[r2SCAN+U, at 300 K with vibrations] LuCuO3 (Pnma): atomic volume at 300 K with phonon contributions (r2SCAN+U) = 10.98 Å^3/atom